formula	case	theory	remark	desorption energy of the volatile product [eV]
clean (110) surface of IrO2	etch step *Ir + *OH + HF(g) → *Ir-F + H2O(g) (HF turning OH into H2O; once the site has reacted with 1 HF), in-plane supercell area: 1.20 nm2	r2SCAN+rVV10	not checked against measurements; a better way to the gas may need less; a structure isn't fully relaxed; other bonds change too	2.71